{"compound": "monoclinic HfO2", "system": "Sn(Hf)–O(i) pair, defect charge 0, O site with CN = 3, C1 point symmetry", "method": "HSE06 at r2SCAN's lattice", "O–O bond length at the defect [Å]": 1.452}
{"compound": "gaseous GeBr3I", "system": "name: tribromoiodogermane", "method": "ωB97X-D3(BJ)", "Hirshfeld charge of the germanium atom [e]": 0.29, "partial charge per Br atom (Hirshfeld) [e]": -0.09, "Hirshfeld charge of the iodine atom [e]": -0.03}
{"compound": "amorphous In-Ga-Zn-O (In:Ga:Zn = 5:1:3)", "system": "O atom (bonded to 2 In and 2 Zn; 3.74 Å from the defect) at an O vacancy holding one H (charge -1; as H on metal; the missing O was bonded to 1 Ga and 2 Zn; nearest metals In at 1.6 Å, In at 1.8 Å, Zn at 1.9 Å, Zn at 3.5 Å and In at 3.6 Å)", "method": "HSE06 on r2SCAN geometries", "remark": "such values missed their lab check; a learned potential made the glass; it may ionize in a larger cell; metals trap two of the electrons, and in HSE06 such forms are almost never as stable as charge +1", "¹⁷O QCC (C_Q) [MHz]": -1.71}
{"compound": "the gas-phase reaction Ca(dmap)2 → Ca(dmap) + dmap", "system": "dmap: 1-dimethylamino-2-propoxo", "method": "PBE0-D3(BJ)", "remark": "not checked against measurements", "reaction enthalpy for bond cleavage at 298 K [kJ/mol]": 430.2, "entropy of reaction at 298 K and 1 bar [J/(mol K)]": 196}
{"compound": "the gas-phase dissociative ionization e⁻ + SiMeBr2 → SiMeBr + Br⁺ + 2 e⁻", "method": "CCSD(T)//ωB97X-D3(BJ)", "remark": "not checked against measurements", "thermochemical onset at 0 K [eV]": 14.25}
{"compound": "Ta", "space_group": "Im-3m", "system": "Cl hopping between interstitial positions", "method": "PBEsol on rescaled r2SCAN geometries", "remark": "not checked against measurements", "migration barrier for 3D diffusion without ZPE correction [eV]": 1.08, "ZPE-corrected 3D migration barrier (ZPE from r2SCAN) [eV]": 1.06}
{"compound": "atomic Cl adsorbed on TiN(111), with a full layer of O in the places of the next N, and H on one O in three", "system": "at an adsorbate coverage of 1.08 per square nanometre", "method": "r2SCAN+rVV10", "remark": "an idealized termination; a bond of the surface opens", "shortest Cl_ads–Ti_surf bond distance [Å]": 2.22}
{"compound": "amorphous In-Ga-Zn-O (In:Ga:Zn = 2:1:2)", "system": "O atom (bonded to 2 Ga and 1 Zn; 3.61 Å from the defect) at an O vacancy (charge +2; the missing O was bonded to 1 In and 2 Ga; nearest metals Ga at 2.6 Å, In at 2.7 Å, Ga at 2.8 Å, Zn at 3.3 Å and Ga at 3.3 Å)", "method": "LAK on r2SCAN geometries", "remark": "such values missed their lab check; a learned potential made the glass", "¹⁷O QCC (C_Q) [MHz]": 4.01}
{"compound": "Mo", "space_group": "Im-3m", "system": "unsupported 2.9-nm-thick nanosheet with (110) faces, made, 13 ML, T = 300 K, I ∥ [1-1-1]", "method": "PBEsol on rescaled r2SCAN geometries", "remark": "not checked against measurements", "ballistic conductance per unit width [G₀/nm]": 49.2, "G_ballistic/A [×10¹⁵ S/m²]": 1.33, "(G_bal/A)/(G_bal/A)_bulk": 1.03, "(σ/τ)/(σ/τ)_bulk at equal constant τ": 0.896}
{"compound": "zinc blende SiGe", "system": "point defect Se(Si), ordered alloy, q = +2", "method": "r2SCAN", "remark": "such values missed their lab check; one k-point can split like atoms by about 0.3 eV", "Ge 2p ΔBE (initial state, defective minus perfect crystal, 4-atom average at 2.6 Å from the defect center) [eV]": 1.35}
{"compound": "the aqueous conversion of [FeCl(OH)(H2O)4] (octahedral, quintet) to [FeCl(OH)(H2O)3] (trigonal bipyramidal, quintet)", "system": "balanced by liquid water", "method": "LC-ωPBE-D3(BJ)/SMD//B3LYP-D4 with no outer waters", "remark": "not checked against measurements", "standard Gibbs energy change (ΔG°, 25 °C) [kJ/mol]": -16.5}
{"compound": "α-Al2O3(0001) slab with a fluorinated surface holding 10.2 F per nm²", "system": "reaction Al(Me2amd)* + 2 F* → Al vacancy + AlF2(Me2amd)(g) (Me2amd = N,N'-dimethylacetamidinate) at a top Al atom (originally bonded to 3 F and 3 O), restructured surface, 1.37 nm² supercell", "method": "ωB97M-V//r2SCAN+rVV10", "remark": "not checked against measurements; the starting site has a lower form; the surface has many rebuilt forms, and lower ones may exist", "E_des of the etch product [eV]": 5.49}
{"compound": "NaCl-type Ga0.75Sc0.25N with B substituting 2.08% of the cations", "system": "zero external stress, random alloy modelled by one Ga35Sc12BN48 SQS", "method": "r2SCAN+rVV10", "mean Bader charge on Ga atoms [e]": 1.71, "mean Bader charge on Sc atoms [e]": 1.92, "mean Bader charge on B atoms [e]": 2.23, "mean Bader charge on N atoms [e]": -1.77}
{"compound": "dipolar dissociation (DD) channel e⁻ + SiCl3(SH) → [SH]⁻ + [SiCl3]⁺ + e⁻ (gas phase)", "method": "PBE0-D3(BJ)//ωB97X-D3(BJ)", "remark": "not checked against measurements", "thermochemical onset at 0 K [eV]": 9.47}
{"compound": "thin melt-quenched Ta film on MnP-structured NiSi(010)", "system": "surface cell of 114 Å², layer of 26 atoms/nm², ensemble average over 2 samples", "method": "PBEsol + Boltzmann transport", "remark": "the same calculation in r2SCAN missed its lab check on pure metals; a learned potential made the layer; so thin a layer can crystallize, which makes the result depend on the cell", "drift-momentum loss fraction 1 − p on electron scattering (specular = 0)": 0.873, "dρ/d(1/t) per surface in the thick-film limit, averaged over transport directions [μΩ cm nm]": 18.97, "Δρ·d per surface, thick-film limit, I ∥ [100] [μΩ cm nm]": 14.42, "Δρ·d per surface, thick-film limit, I ∥ [001] [μΩ cm nm]": 23.52}
{"compound": "gaseous Ni(SiH3)Cp", "method": "ωB97M-V//ωB97X-D3(BJ)", "remark": "the singlet is spin-contaminated, so the true gap may be twice this", "ΔE(triplet → singlet) [kJ/mol]": 35.0}
{"compound": "short-circuited Pt(111)/wurtzite Al0.67Sc0.33N(0001)/Pt(111) capacitor", "system": "8 cation planes thick, ordered alloy with zigzag chains of the rarer cation, fcc Pt strained to fit the film, abrupt single-domain model, with Al in place of all the outermost cations at its top interface, polarized away from the top interface, planes counted from the interface that the polarization points away from", "method": "r2SCAN+rVV10", "remark": "not checked against measurements", "average cation Bader charge in cation layer 7 [e]": 2.23, "average cation Bader charge in cation layer 8 [e]": 2.18}
{"compound": "polar orthorhombic (Pca21) HfO2 with Si on 6.25% of the cation sites", "system": "(001) film at +1% biaxial strain, one quasi-random Hf30Si2O64 cell, uniform polarization reversal with the polar and spacer layers swapping roles", "method": "r2SCAN+rVV10", "remark": "the polar phase is strongly distorted", "mean distance moved by the anions relative to the cations [Å]": 0.394, "effective charge of an anion over its travel [e]": -1.87}
{"compound": "reaction Ru(CH2CHCHCH2)(PhEt)* + O* → Ru(cyclo[C(CHCH3)CHCHCHCHCH])(CH2CHCHCH2)* + OH* on Ru(10-11)", "system": "PhEt: ethylbenzene", "method": "harmonic transition-state theory on r2SCAN+rVV10//rev-vdW-DF2", "remark": "the same calculation in rev-vdW-DF2 missed its lab check on barriers; a bond is so stretched that an adsorbate may be little more than its pieces; the barrier may be far too high, as the path may not begin at the reactant's lowest pose", "300 °C reverse rate constant per site at unit coverages, log10(k/s⁻¹)": -0.7}
{"compound": "first transition state for Si-O bond cleavage by H3PO4 with H3O⁺ in the SiO2 cluster model Si(OSiH3)3-OH in water", "system": "3 further explicit waters, etchant at 1 mol/L, its parts already together, associative path; at this point: Si-O forms and H transfer", "method": "ωB97M-V/SMD//B3LYP-D4", "Wiberg bond index of the Si–O bond to the leaving group": 0.53, "intrinsic atomic orbital (IAO) charge on the Si center [e]": 1.89, "charge of the departing O atom in the intrinsic atomic orbital basis [e]": -0.78, "WBI(Si–O, forming)": 0.32}
{"compound": "gas-phase electron-impact dissociative ionization e + GeF3(OH) → GeF3⁺ + OH + 2e", "method": "PBE0-D3(BJ)//ωB97X-D3(BJ)", "remark": "not checked against measurements", "thermochemical onset at 0 K [eV]": 14.39}
{"compound": "rutile TiO2", "system": "biaxially strained (001) film, ε = -3%, space group P42/mnm", "method": "HSE06 on r2SCAN+rVV10 geometries", "remark": "not checked against measurements", "calculated bandgap energy [eV]": 3.5}
{"compound": "amorphous Si3N4 with 4.3 NH2 and 4.3 NH per nm²", "system": "reaction Ru(chd)(CO)3 → RuC9H8O3(NH2)* (in which the surface's Si-N bond parts, with what it took from the surface in brackets; Ru(chd)(CO)3 = tricarbonyl(1,3-cyclohexadiene)ruthenium) at a full inhibitor layer of acetic acid (bound by AcOH + NH2* → C2H3O2* + NH3; 4.3 per nm²), less one molecule per cell,, 1.16 nm² cell, gas at 10 Pa", "method": "transition-state theory on optB88-vdW//r2SCAN+rVV10", "remark": "not checked against measurements; its edge-sharing tetrahedra may be unusually reactive; one patch of a glass that a learned potential made; the product can fall back, so it assumes a further step that takes 1 s; the slab has a lower form; with estimated vibrations", "log10 of net reaction events per site per second at 150 °C, disregarding competing reactions": -10.0, "log10 of net reaction events per site per second at 250 °C, disregarding competing reactions": -8.8, "log10 of net reaction events per site per second at 350 °C, disregarding competing reactions": -8.9}
{"compound": "the Σ35 (513)[11-2] symmetric tilt grain boundary in fcc Rh", "method": "r2SCAN + Landauer transport", "remark": "this method missed its lab check", "Sharvin-corrected specific resistance [fΩ m²]": 0.373, "mean electron reflectance [%]": 46.6, "Landauer conductance divided by cross-sectional area [×10¹⁵ S/m²]": 1.249}